DFT results

Compound, Case, Functional, Length of the defect's F-C bond [angstrom]
4H-silicon carbide, "defect pair of Si-site Ga and F in an interstitial position, 4H, q = 0, Cs symmetry", RPBE at r2SCAN's lattice, 1.480